DFT results

Crystal; Symmetry; Theory; Cell volume per atom [Å³ per atom]
ordered CdS₀.₂₅Te₀.₇₅; Pmm2, No. 25; PBEsol+D3; 30.8